Computed values

crystal, case, theory, magnetic moment within the Si's atomic spheres (at 115.31 fs) [μB], magnetic moment within the Si's atomic spheres (at 148.07 fs) [μB]
"Si0.5Ge0.5(100)-p(2×2) (clean, buckled dimers)", "recoil ejection of Si from the surface, kick 50° from the outward normal at a random open azimuth to the Si atom, which has 3 Si-Ge bonds to the surface and lies 0.88 Å below the highest atom, 1.22 nm² cell at 0 K, one trajectory after a recoil of 7.029 eV", r²SCAN molecular dynamics, 0.55, 0.56